First-principles data

In4AlGaP2As4 in No. 1 by PBEsol => electron effective mass 0.03 electron masses
Sc2AlIn3N6 in Cm by PBE => electron effective mass 0.20 electron masses
ordered CoBr2.5Cl0.5 in No. 38 by LDA => electron effective mass 1.20 electron masses
ordered BiSbSe1.5TeS0.5 in No. 6 by r2SCAN+D3(BJ) (remark: doubtful: the gap is so narrow that the bands may be inverted) => electron effective mass 0.38 electron masses
ordered Cs0.5Rb0.5KSe3 in No. 8 by r2SCAN => electron effective mass 0.47 electron masses
ordered CdAs0.5P1.5 in No. 5 by PBEsol => electron effective mass 0.28 electron masses
GaAl2B3As6 in Cm by PBE => electron effective mass 0.27 electron masses
ordered Sn0.5Ge0.5Se0.25S0.5Te0.25 in No. 6 by LDA (remark: doubtful: the gap is so narrow that the bands may be inverted) => electron effective mass 0.29 electron masses
monoclinic CrCl3, atomically thin sheet, layer number N = 1 by rev-vdW-DF2 (remark: doubtful) => electron effective mass 3.25 electron masses
rhombohedral Bi2Se3 in R-3m by PBEsol+D3(BJ) => electron effective mass 0.12 electron masses; vs measured: electron mass = 0.16 m_e (density-of-states, from transport, extrapolated to band edge)
ordered Ti2Sn0.5Ge0.5O6 in No. 21 by r2SCAN => electron effective mass 2.18 electron masses
Al4Sb3Bi in No. 25 by PBEsol (remark: doubtful) => electron effective mass 0.14 electron masses
In2Ga3AlAs3P3 in No. 1 by PBE+D3 => electron effective mass 0.06 electron masses
ordered Sn0.5Ge0.5S0.5Se0.5 in No. 11 by LDA => electron effective mass 0.21 electron masses
ordered BiSbS1.5Te1.25Se0.25 in No. 6 by PBE+D3 => electron effective mass 0.18 electron masses
ordered W0.5Mo0.5Te2 in No. 8 by r2SCAN (remark: doubtful) => electron effective mass 0.46 electron masses
MgSb2O6 in No. 12 by PBEsol => electron effective mass 0.28 electron masses
In4BrClI2 in Cm by PBE => electron effective mass 0.19 electron masses
Mo2WO9 in Cmmm by r2SCAN+rVV10 (remark: doubtful: the gap is so narrow that the bands may be inverted) => electron effective mass 0.23 electron masses
Sr3AsBr3 in No. 221 by r2SCAN => electron effective mass 0.41 electron masses
CaMgCo4S8 in F-43m by SCAN => electron effective mass 0.51 electron masses
MoW2O9 in No. 65 by PBE (remark: doubtful: the gap is so narrow that the bands may be inverted) => electron effective mass 0.24 electron masses
InTe in No. 160, atomically thin sheet, layer number N = 1 by r2SCAN+D3(BJ) => electron effective mass 0.34 electron masses
epsilon-MoO3, atomically thin sheet, layer number N = 1 by rev-vdW-DF2 => electron effective mass 0.60 electron masses